When C2H4/C54-TiSi2(001), clean surface (coverage 0.64 per nm², intact) is calculated with RPBE (remark: the thin slab distorts; the surface is metastable, as it has a lower form), the shortest C(adsorbate)-Si(surface) bond length is 1.99 Å.